Q: What does DFT (PBE) give for cubic LaNaO6SrTe (F-43m, cubic) (remark: without LO-TO splitting)?
A: The top zone-centre optical mode is 750 cm⁻¹.

Q: What does SevenNet-l3i5 (machine-learned potential) give for cubic CRh3Sc (Pm-3m, cubic) (remark: without LO-TO splitting)?
A: The top zone-centre optical mode is 339 cm⁻¹.